Relaxed structures from a DFT study of these cases:
- a 2-atom Zn cluster on monolayer 1T-PtSe2
- a single Zn adatom on monolayer 1T-PtSe2
- a 3-atom Zn cluster on monolayer 1T-PtSe2
- a 4-atom Zn cluster on monolayer 1T-PtSe2
- a 5-atom Zn cluster on monolayer 1T-PtSe2
- a 6-atom Zn cluster on monolayer 1T-PtSe2

They can include metastable forms and reference structures, such as a clean host or a free molecule. Learned potentials proposed many of the starting structures, and made any amorphous part.

A slab (Pt16Se32Zn6, net moment 0.5 μB), relaxed in r2SCAN+rVV10:
54
Lattice="14.7368 0 0 7.3684 12.7624 0 0 0 21.2" pbc="T T F"
Se 16.657 5.278 1.948
Se 12.9 11.785 1.946
Se 3.679 2.124 1.958
Se 7.388 2.132 1.965
Se 11.016 2.129 2.019
Se 14.767 2.126 2.013
Se 5.54 5.332 1.965
Se 9.169 5.294 1.969
Se 12.854 5.288 1.959
Se 7.351 8.476 2.019
Se 11.005 8.487 1.958
Se 14.781 8.533 1.958
Se 18.446 8.476 2.028
Se 9.224 11.725 2.012
Se 16.565 11.739 2.025
Se 20.247 11.69 2.063
Pt 14.775 6.363 3.216
Pt 12.896 9.613 3.213
Pt 3.704 0.04 3.32
Pt 7.35 0.043 3.328
Pt 1.886 3.187 3.321
Pt 5.531 3.194 3.289
Pt 9.179 3.199 3.341
Pt 12.881 3.186 3.319
Pt 3.712 6.343 3.33
Pt 7.36 6.35 3.341
Pt 11.009 6.356 3.284
Pt 9.199 9.562 3.319
Pt 16.571 9.569 3.33
Pt 0.007 0.004 3.356
Pt 11.029 0.029 3.372
Pt 5.539 9.537 3.372
Se 12.921 7.46 4.525
Se 1.86 1.073 4.667
Se 5.524 1.101 4.655
Se 9.179 1.087 4.691
Se 12.898 1.087 4.67
Se 3.716 4.232 4.656
Se 7.341 4.238 4.661
Se 11.008 4.264 4.705
Se 14.765 4.26 4.67
Se 5.531 7.406 4.692
Se 9.197 7.401 4.705
Se 16.599 7.364 4.714
Se 7.39 10.627 4.669
Se 18.42 10.635 4.718
Se 11.071 10.656 4.668
Se 14.675 10.692 4.709
Zn 14.797 6.189 6.287
Zn 12.75 9.709 6.286
Zn 10.744 6.205 6.431
Zn 16.793 9.698 6.381
Zn 12.714 7.332 7.199
Zn 14.854 8.579 7.221

A slab (Pt16Se32Zn6), relaxed in r2SCAN+rVV10:
54
Lattice="14.7368 0 0 7.3684 12.7624 0 0 0 21.2" pbc="T T F"
Se 12.916 5.32 1.933
Se 16.589 5.343 1.936
Se 14.765 8.488 1.935
Se 3.703 2.1 2.008
Se 7.388 2.123 2.041
Se 14.754 2.13 1.959
Se 11.047 2.175 1.979
Se 5.536 5.317 2.013
Se 9.254 5.308 2.016
Se 7.367 8.514 1.999
Se 11.056 8.515 2.021
Se 18.388 8.488 1.973
Se 9.24 11.651 1.994
Se 12.863 11.692 2.009
Se 16.584 11.703 2.033
Se 20.224 11.704 1.985
Pt 11.051 0.028 3.329
Pt 14.73 0.013 3.286
Pt 1.85 3.198 3.287
Pt 5.529 3.185 3.344
Pt 12.91 3.217 3.287
Pt 7.361 6.379 3.328
Pt 11.106 6.369 3.319
Pt 14.749 6.381 3.275
Pt 18.401 6.375 3.315
Pt 12.915 9.559 3.312
Pt 16.56 9.551 3.328
Pt 20.232 9.558 3.297
Pt 14.716 12.742 3.349
Pt 9.235 3.214 3.36
Pt 9.197 9.566 3.36
Pt 11.052 12.752 3.35
Se 3.667 4.251 4.64
Se 14.752 4.268 4.61
Se 12.936 7.437 4.628
Se 16.558 7.423 4.637
Se 7.299 10.68 4.619
Se 1.836 1.03 4.683
Se 5.513 1.061 4.677
Se 9.217 1.102 4.71
Se 12.903 1.121 4.655
Se 7.369 4.263 4.669
Se 11.103 4.256 4.662
Se 5.486 7.444 4.694
Se 9.182 7.441 4.706
Se 11.02 10.649 4.73
Se 14.727 10.611 4.657
Se 18.422 10.604 4.694
Zn 9.257 11.691 6.389
Zn 10.959 0.618 6.455
Zn 8.019 8.581 6.641
Zn 20.043 9.298 6.569
Zn 19.908 11.864 7.387
Zn 7.297 10.728 7.519

A slab (Pt16Se32Zn6), relaxed in r2SCAN+rVV10:
54
Lattice="14.7368 0 0 7.3684 12.7624 0 0 0 21.2" pbc="T T F"
Se 5.502 5.303 1.867
Se 9.197 5.344 1.934
Se 7.382 8.486 1.935
Se 3.683 2.135 1.957
Se 7.391 2.131 1.98
Se 11.053 2.099 2.008
Se 14.729 2.122 1.985
Se 12.898 5.317 1.998
Se 16.586 5.312 1.956
Se 11.079 8.525 2.026
Se 18.437 8.524 1.978
Se 9.213 11.703 2
Se 20.239 11.715 2.009
Se 14.73 8.522 2.058
Se 12.904 11.687 2.059
Se 16.549 11.682 2.06
Pt 7.348 6.37 3.245
Pt 3.671 0.018 3.331
Pt 14.731 0.002 3.322
Pt 1.847 3.194 3.294
Pt 5.532 3.201 3.272
Pt 9.214 3.218 3.293
Pt 12.893 3.184 3.321
Pt 3.696 6.38 3.271
Pt 11.055 6.373 3.312
Pt 14.745 6.36 3.329
Pt 5.551 9.562 3.294
Pt 9.205 9.578 3.314
Pt 7.347 0.034 3.377
Pt 16.597 9.535 3.375
Pt 12.889 9.569 3.41
Pt 18.413 12.758 3.363
Se 1.834 1.081 4.638
Se 14.747 4.239 4.638
Se 3.7 4.263 4.597
Se 7.357 4.276 4.592
Se 11.045 4.26 4.633
Se 5.539 7.424 4.592
Se 7.369 10.626 4.634
Se 5.484 1.087 4.71
Se 9.21 1.07 4.717
Se 12.898 1.066 4.658
Se 12.907 7.407 4.734
Se 16.578 7.396 4.708
Se 9.252 7.468 4.688
Se 14.742 10.637 4.704
Se 18.426 10.631 4.714
Se 11.027 10.666 4.737
Zn 11.01 8.483 6.374
Zn 14.842 8.46 6.425
Zn 12.908 11.814 6.423
Zn 16.788 11.817 6.477
Zn 14.926 10.746 7.658
Zn 12.779 9.506 7.76

A slab (Pt16Se32Zn6, net moment 0.3 μB), relaxed in PBEsol:
54
Lattice="14.8016 0 0 7.4008 12.8186 0 0 0 21.2933" pbc="T T F"
Se 3.701 2.136 2.007
Se 7.416 2.136 2.015
Se 9.2 5.311 2.003
Se 12.915 5.311 1.985
Se 16.739 5.304 1.998
Se 5.559 5.354 2.014
Se 11.056 8.53 1.986
Se 14.854 8.576 2.002
Se 12.963 11.843 2.001
Se 11.06 2.139 2.06
Se 14.836 2.137 2.052
Se 7.383 8.509 2.061
Se 18.522 8.515 2.088
Se 20.329 11.737 2.112
Se 9.269 11.78 2.053
Se 16.635 11.786 2.088
Pt 14.837 6.393 3.22
Pt 12.954 9.652 3.222
Pt 3.72 0.042 3.34
Pt 1.896 3.201 3.339
Pt 5.556 3.208 3.309
Pt 12.94 3.201 3.323
Pt 11.059 6.385 3.276
Pt 9.242 9.607 3.324
Pt 0.007 0.004 3.362
Pt 7.383 0.043 3.361
Pt 11.078 0.029 3.395
Pt 9.216 3.211 3.355
Pt 3.729 6.372 3.359
Pt 7.39 6.375 3.355
Pt 5.564 9.579 3.394
Pt 16.643 9.61 3.367
Se 12.973 7.489 4.503
Se 12.96 1.094 4.649
Se 3.732 4.249 4.65
Se 14.825 4.281 4.635
Se 7.427 10.677 4.649
Se 11.119 10.698 4.638
Se 1.863 1.076 4.651
Se 5.546 1.108 4.651
Se 9.222 1.097 4.685
Se 7.374 4.257 4.652
Se 11.061 4.289 4.667
Se 5.56 7.438 4.684
Se 9.244 7.435 4.668
Se 16.658 7.388 4.707
Se 14.727 10.73 4.707
Se 18.508 10.686 4.709
Zn 14.803 6.216 6.239
Zn 12.777 9.701 6.242
Zn 16.847 9.724 6.341
Zn 10.82 6.249 6.355
Zn 14.894 8.601 7.15
Zn 12.756 7.355 7.23

A slab (Pt16Se32Zn6), relaxed in rev-vdW-DF2:
54
Lattice="14.8747 0 0 7.4374 12.8819 0 0 0 21.3984" pbc="T T F"
Se 3.722 2.15 1.994
Se 7.448 2.144 2.004
Se 14.907 2.147 2.045
Se 11.121 2.156 2.036
Se 9.252 5.342 2.002
Se 12.992 5.346 1.983
Se 16.796 5.34 1.989
Se 5.583 5.378 2.004
Se 7.43 8.553 2.038
Se 11.123 8.577 1.982
Se 14.904 8.604 1.973
Se 9.312 11.837 2.045
Se 13.022 11.873 1.99
Se 18.602 8.584 2.069
Se 16.736 11.822 2.065
Se 20.444 11.803 2.094
Pt 5.584 3.224 3.333
Pt 13.005 3.211 3.35
Pt 11.123 6.423 3.31
Pt 14.905 6.426 3.265
Pt 13.015 9.692 3.265
Pt 0.012 0.007 3.388
Pt 3.74 0.038 3.356
Pt 7.427 0.027 3.364
Pt 11.145 0.029 3.401
Pt 1.904 3.22 3.357
Pt 9.263 3.222 3.371
Pt 3.737 6.418 3.366
Pt 7.423 6.41 3.373
Pt 5.597 9.638 3.402
Pt 9.283 9.657 3.351
Pt 16.712 9.651 3.383
Se 13.033 7.525 4.56
Se 1.882 1.086 4.702
Se 5.585 1.102 4.692
Se 9.271 1.089 4.721
Se 13.022 1.095 4.705
Se 3.748 4.284 4.693
Se 7.412 4.278 4.702
Se 11.121 4.303 4.707
Se 14.898 4.305 4.696
Se 5.579 7.484 4.722
Se 9.286 7.479 4.71
Se 16.722 7.459 4.712
Se 7.458 10.731 4.706
Se 11.176 10.748 4.695
Se 18.586 10.733 4.743
Se 14.82 10.752 4.708
Zn 14.863 6.219 6.45
Zn 12.78 9.73 6.463
Zn 10.758 6.214 6.567
Zn 17.106 9.893 6.775
Zn 15.014 8.682 7.28
Zn 12.772 7.344 7.452

A slab (Pt16Se32Zn6), relaxed in PBEsol:
54
Lattice="14.8016 0 0 7.4008 12.8186 0 0 0 21.2933" pbc="T T F"
Se 5.533 5.331 1.91
Se 3.698 2.14 2
Se 7.421 2.13 2.026
Se 11.102 2.105 2.046
Se 14.794 2.132 2.021
Se 12.959 5.346 2.043
Se 16.654 5.337 2
Se 9.246 5.368 1.973
Se 7.421 8.528 1.973
Se 18.507 8.566 2.026
Se 9.259 11.754 2.043
Se 20.325 11.766 2.046
Se 11.138 8.567 2.082
Se 14.786 8.566 2.121
Se 12.961 11.726 2.121
Se 16.617 11.73 2.111
Pt 14.795 0.002 3.329
Pt 1.854 3.207 3.303
Pt 5.555 3.213 3.281
Pt 9.255 3.227 3.301
Pt 12.95 3.198 3.329
Pt 3.71 6.409 3.281
Pt 7.389 6.402 3.252
Pt 11.105 6.404 3.328
Pt 5.572 9.606 3.301
Pt 9.248 9.62 3.328
Pt 3.69 0.016 3.352
Pt 7.379 0.029 3.404
Pt 14.81 6.392 3.351
Pt 16.666 9.58 3.404
Pt 18.492 12.813 3.377
Pt 12.946 9.611 3.46
Se 1.839 1.087 4.618
Se 12.955 1.071 4.634
Se 3.716 4.282 4.573
Se 7.391 4.296 4.566
Se 11.093 4.275 4.61
Se 14.812 4.253 4.618
Se 5.566 7.457 4.567
Se 7.398 10.674 4.61
Se 5.509 1.102 4.691
Se 9.252 1.082 4.695
Se 12.959 7.428 4.732
Se 16.66 7.424 4.691
Se 9.278 7.493 4.656
Se 11.061 10.713 4.732
Se 14.816 10.691 4.719
Se 18.515 10.676 4.695
Zn 11.083 8.535 6.344
Zn 14.9 8.525 6.41
Zn 12.983 11.846 6.409
Zn 16.868 11.881 6.464
Zn 15.013 10.802 7.684
Zn 12.853 9.558 7.765

A slab (Pt16Se32Zn6), relaxed in rev-vdW-DF2:
54
Lattice="14.8747 0 0 7.4374 12.8819 0 0 0 21.3984" pbc="T T F"
Se 5.563 5.359 1.878
Se 9.301 5.391 1.944
Se 7.46 8.58 1.945
Se 3.71 2.145 1.983
Se 7.461 2.127 2.008
Se 11.163 2.114 2.04
Se 14.865 2.141 2.018
Se 13.025 5.372 2.038
Se 16.728 5.361 1.983
Se 18.589 8.618 2.008
Se 9.305 11.814 2.038
Se 20.427 11.83 2.04
Se 11.195 8.611 2.07
Se 14.859 8.611 2.118
Se 13.028 11.783 2.118
Se 16.704 11.792 2.112
Pt 1.862 3.222 3.323
Pt 5.581 3.227 3.281
Pt 9.3 3.239 3.312
Pt 3.727 6.44 3.281
Pt 7.427 6.435 3.251
Pt 11.155 6.435 3.346
Pt 5.596 9.655 3.314
Pt 9.292 9.664 3.346
Pt 3.711 0.015 3.377
Pt 7.421 0.023 3.431
Pt 14.87 0.002 3.358
Pt 13.015 3.215 3.357
Pt 14.884 6.426 3.376
Pt 16.746 9.636 3.431
Pt 18.587 12.878 3.407
Pt 13.009 9.658 3.481
Se 3.74 4.306 4.607
Se 7.426 4.318 4.598
Se 5.593 7.492 4.599
Se 1.851 1.093 4.676
Se 5.544 1.127 4.724
Se 9.298 1.104 4.744
Se 13.022 1.078 4.697
Se 11.141 4.298 4.661
Se 14.888 4.277 4.676
Se 9.292 7.512 4.677
Se 16.763 7.458 4.724
Se 7.434 10.721 4.662
Se 18.62 10.721 4.743
Se 13.008 7.46 4.77
Se 14.888 10.742 4.779
Se 11.106 10.756 4.771
Zn 11.1 8.55 6.544
Zn 14.968 8.522 6.623
Zn 13.01 11.92 6.621
Zn 17.041 11.971 6.711
Zn 15.098 10.861 7.941
Zn 12.87 9.576 8.115
